Simulation summary

[DFT-r2SCAN] Pd2GeO6, N substituting for O (next to 2 Ge and 1 Pd) in a sheet, 1 in 30: substitution energy E_sub = 3.93 eV
[MACE-MPA-0 (machine-learned potential)] NiGa5 [I4/mcm], Cu atom occupying a Ni lattice site (CuNi), site fraction 1/4: substitution energy E_sub = 0.97 eV
[GAM] ordered Mg0.5Zn0.5Sc2O4 [R3m], Li atom occupying a Zn lattice site (LiZn), site fraction 1/4 (remark: doubtful: it includes the strain energy of another functional's geometry): substitution energy E_sub = 1.24 eV
[r2SCAN+SOC] Zr6FeSb2 [P31m], Sc atom occupying a Zr lattice site (ScZr) (14-fold site), site fraction 1/18 (remark: doubtful: it includes the strain energy of another functional's geometry): substitution energy E_sub = 0.07 eV
[PET-MAD-S 1.6 (machine-learned potential)] Al4Zr2C5 [R-3m], N atom occupying a C lattice site (NC) (next to 5 Al), site fraction 1/15: substitution energy E_sub = -3.29 eV
[DFT-PBEsol] Sr2Pd3InGe4 [C222], Al atom occupying a Ge lattice site (AlGe) (site 2 of 3), site fraction 1/12: substitution energy E_sub = -0.26 eV
[DFT-HSE06] MoSi2-type Au2Al, Cd atom occupying an Al lattice site (CdAl), site fraction 1/16: substitution energy E_sub = 0.83 eV
[r2SCAN-L] CaPd4Ga6 [P-6m2], Au atom occupying a Pd lattice site (AuPd) (9-fold site), site fraction 1/12 (remark: doubtful: it includes the strain energy of another functional's geometry): substitution energy E_sub = 0.73 eV
[SevenNet-l3i5 (machine-learned potential)] 8H-zinc sulphide, Bi atom occupying a S lattice site (BiS) (site 1 of 4), site fraction 1/32: substitution energy E_sub = 3.50 eV
[SOGGA] CaAl2Si2 [P63/mmc], As atom occupying a Si lattice site (AsSi), site fraction 1/12 (remark: doubtful: it includes the strain energy of another functional's geometry): substitution energy E_sub = -0.86 eV
[DFT-HSE06] monoclinic WO3 [P21/c], Cd substituting for W (site 2 of 2), 1 in 8 (remark: doubtful: it includes the strain energy of another functional's geometry): substitution energy E_sub = 12.22 eV
[DFT-r2SCAN] In2GaAs2Sb [Pmm2], Al atom occupying a Ga lattice site (AlGa) (next to 4 As), site fraction 1/4: substitution energy E_sub = -0.38 eV
[DFT-HSE06] CdZn5S5Se [Cm], Cl substituting for S (site 1 of 5), 1 in 15 (remark: doubtful: it includes the strain energy of another functional's geometry): substitution energy E_sub = 1.36 eV
[DFT-r2SCAN] L12 VPd3, Co atom occupying a Pd lattice site (Co(Pd)), site fraction 1/24 (remark: doubtful: the cells may differ in a second way, such as a distortion that only some of them made, so their differences needn't come from the stated change): substitution energy E_sub = 0.59 eV
[DFT-HSE06] Mg3CrN4 [Pmn21], C atom occupying a N lattice site (CN) (site 2 of 3), site fraction 1/16: substitution energy E_sub = 3.99 eV
[DFT-PBEsol] SrBi2O6 [P-31m], Se substituting for O, 1 in 18: substitution energy E_sub = 2.25 eV
[DFT-HSE06] CoSi4 [P3121], Ir substituting for Co, 1 in 6: substitution energy E_sub = -1.29 eV
[DFT-r2SCAN] Ag2ZnIn [I4/mmm], Cd atom occupying an Ag lattice site (CdAg), site fraction 1/16: substitution energy E_sub = 0.26 eV
[vdW-DF] InAsS [P21/m], Si substituting for As, 1 in 8 (remark: doubtful: it includes the strain energy of another functional's geometry): substitution energy E_sub = 0.51 eV
[DFT-HSE06] B1 scandium monoselenide, Bi atom occupying a Sc lattice site (BiSc), site fraction 1/16 (remark: doubtful: it includes the strain energy of another functional's geometry): substitution energy E_sub = 5.60 eV
[BEEF-vdW] cadmium tin phosphide chalcopyrite, Re atom occupying a Cd lattice site (ReCd), site fraction 1/10 (remark: doubtful): substitution energy E_sub = 1.65 eV
[SevenNet-l3i5+D3(BJ) (machine-learned potential)] ordered Rb2Cd0.5Zn0.5Sn [C2/m], In atom occupying a Zn lattice site (InZn), site fraction 1/4: substitution energy E_sub = -0.29 eV
[r2SCAN+SOC] InAlBP3 [P3m1], As atom occupying a P lattice site (AsP) (next to 1 B), site fraction 1/27: substitution energy E_sub = 0.51 eV
[AM05] Nb4AsP3 [Pm], Se substituting for As (site 2 of 2), 1 in 4 (remark: doubtful: it includes the strain energy of another functional's geometry): substitution energy E_sub = -0.27 eV
[PET-OMat-S (machine-learned potential)] Cr3Si-type V3Pt, Pb atom occupying a Pt lattice site (Pb(Pt)), site fraction 1/8: substitution energy E_sub = 2.95 eV
[PET-OMat-S (machine-learned potential)] Y2NiZn [Fm-3m], Cu substituting for Ni, 1 in 8: substitution energy E_sub = 0.17 eV
[r2SCAN+rVV10] B11 TiAu [P4/nmm], Fe atom occupying a Ti lattice site (FeTi), site fraction 1/16: substitution energy E_sub = 1.54 eV
[SOGGA11] Cu3BiO4 [Pm-3n], Cl atom occupying an O lattice site (ClO), site fraction 1/16 (remark: doubtful: it includes the strain energy of another functional's geometry): substitution energy E_sub = 1.58 eV
[DFT-PBEsol] ScPdNiSi3 [C2/m], Pt atom occupying a Pd lattice site (PtPd), site fraction 1/8: substitution energy E_sub = -0.39 eV
[PET-OMAD-S (machine-learned potential)] CuBS₂ [I4̄2d], Zn on the B site, on 1 of 10 sublattice sites: substitution energy E_sub = -0.20 eV
[GAM] CdMn2Br6, Se substituting for Br in a sheet, 1 in 24 (remark: doubtful: it includes the strain energy of another functional's geometry): substitution energy E_sub = 2.12 eV
[DFT-HSE06] Y2VO5 [C2/c], In atom occupying a vanadium lattice site (In(V)), site fraction 1/4: substitution energy E_sub = 3.99 eV